Computed values

bare m-ZrO₂(1̄11) surface, ligand transfer O* + NbCl5 → O-NbCl4* + Cl*, which hands Cl to a top Zr atom (originally bonded to 6 O), in-plane supercell area: 1.33 nm2 by r²SCAN+rVV10 (remark: not checked against measurements; the ligand ends on another atom) -> energy change of reaction from isolated reactants to product, best site found -3.90 eV
bare TiN(100), reaction HfCp(OMe)3 → Hf(C5H5)(OMe)2* + OMe* (HfCp(OMe)3 = (cyclopentadienyl)trimethoxohafnium), 1.16 nm² cell by optB88-vdW//r²SCAN+rVV10 (remark: r2SCAN+rVV10 missed its lab check on barriers; crowded by its periodic images) -> E_a from the adsorbed state 1.34 eV, apparent barrier (transition state vs. separated reactants) -1.82 eV
reaction RhCp(CO)2* + H* → Rh(CO)2* + CpH* on Rh(111) precovered with 12.7 H per nm², periodic surface cell of 1.57 square nanometres by optB88-vdW//rev-vdW-DF2 (remark: the same calculation in rev-vdW-DF2 missed its lab check on clean surfaces' barriers; the barrier may be too high, as the path starts above the reactants' lowest state; the clean surface's value is doubtful; no saddle was found on the path; the clean surface's cell may differ in width) -> E_max(covered) − E_max(clean) along the proposed path, each referenced to the gas 2.54 eV
gaseous RuOI, name: iodooxoruthenium by ωB97X-D3(BJ) (remark: a ground state's spin is unsure) -> charge on the Ru atom from Hirshfeld population analysis (HPA) 0.51 e, charge on the O atom from Hirshfeld population analysis (HPA) -0.31 e, charge on the I atom from Hirshfeld population analysis (HPA) -0.20 e, Hirshfeld spin on Ru 2.36, Hirshfeld spin on O 0.55, Hirshfeld spin on I 0.08
Hf–Bi pair (neutral atoms, isolated), screened-to-unscreened ratio of the internuclear potential, for the lowest state found by scalar-relativistic r²SCAN (remark: not checked against measurements) -> screening function φ(0.45 Å) 0.0412, screening function φ(0.5 Å) 0.0319, screening function φ(0.6 Å) 0.0197, screening function φ(0.7 Å) 0.0128, screening function φ(0.8 Å) 0.00850, screening function φ(0.9 Å) 0.00578
reaction CHCHC* → CHC* + CH* on Al-terminated γ-TiAl(110) by harmonic transition-state theory on rev-vdW-DF2 (remark: this method missed its lab check on barriers) -> log10(k_1/s⁻¹), forward step, T = 200 °C 8.5, log10(k_1/s⁻¹), forward step, T = 300 °C 9.3, log10(k_1/s⁻¹), forward step, T = 400 °C 9.9, log10 of the site-normalized backward rate constant in s⁻¹ at unit coverages, 300 °C 4.6
Si-terminated bare CoSi₂(111) surface (outermost trilayer Si-Co-Si), B atom (in BF2; bonded to 2 F, and to Co of the surface) of reacted BF3 (split into BF2 (on Co) and F (on Si)), adsorption density 0.91 nm⁻² by RPBE ΔSCF on r²SCAN+rVV10 geometries (remark: not checked against measurements; other products may be lower) -> ΔE_B(B 1s) relative to B bound to 3 F in BF₃(g), with the adsorbate-free work function φ added to the Fermi-referenced E_B -6.13 eV
C replacing O near the interface of an amorphous Al₂O₃ layer on amorphous InGaZnO₄, 1.2 Å into the a-InGaZnO₄ from interface 1 by TASK (remark: one site in one model; shallow levels aren't counted; includes a wider rearrangement of the stack) -> thermodynamically stable charge state with E_F at the valence band maximum of amorphous InGaZnO₄ 4 e, stable charge q with the Fermi energy at the amorphous InGaZnO₄ conduction-band edge 0.00 e
otherwise H-saturated Si(001)(2×1), reaction SiHCl3(g) → SiCl3* + H* (dissociative adsorption) at the two atoms of one dimer (bare Si and bare Si), 2.36 nm² simulation cell by transition-state theory on r²SCAN+rVV10 (remark: this method missed its lab check on barriers) -> base-10 logarithm of the rate constant (s⁻¹) at 800 °C, with the adsorbed state as the initial state 10.5, base-10 logarithm of the rate constant (s⁻¹) at 1000 °C, with the adsorbed state as the initial state 10.7
star-C4 adsorbed on Si-terminated NbSi2(10-12), star-C4: three bare carbon atoms around a fourth by optB88-vdW//rev-vdW-DF2 (remark: the same calculation in rev-vdW-DF2 missed its lab check) -> formation energy referenced to gas-phase CH₄ and H₂ 5.87 eV
Sc-doped layered hexagonal AlN (25% of cation sites, layers held flat), epitaxial constraint: wurtzite-phase (0001), biaxial strain +1%, single quasirandom configuration, Al₃₆Sc₁₂N₄₈ by HSE06 on r²SCAN+rVV10 geometries (remark: not checked against measurements) -> relative energy with respect to the wurtzite film 214.2 meV per formula unit
3-layer WS₂ with AbA BcB AbA stacking, registry given bottom first, anions in caps, symmetric dual-gate FET doping, electronic T = 300 K, frozen ions by r²SCAN+rVV10 (remark: not checked against measurements; rough if the carriers fill a light pocket) -> E_F − E_V at p = 3×10¹³ cm⁻² -94 meV, E_F − E_V at p = 1×10¹³ cm⁻² -21 meV, E_F − E_V at p = 0.3×10¹³ cm⁻² 22 meV, Fermi energy minus conduction-band-edge energy for a 2D electron concentration of 0.3×10¹³ cm⁻² -62 meV, Fermi energy minus conduction-band-edge energy for a 2D electron concentration of 1×10¹³ cm⁻² -25 meV, Fermi energy minus conduction-band-edge energy for a 2D electron concentration of 3×10¹³ cm⁻² 16 meV